Calculated properties

PET-OMAD-S (machine-learned potential) gives RbAg₃Cl₄ [No. 221] (remark: doubtful: the cell and its end members may not have kept one structure) a ΔH_mix relative to RbCl (Fm3̄m) and AgCl (Fm3̄m) of 139.8 meV per atom.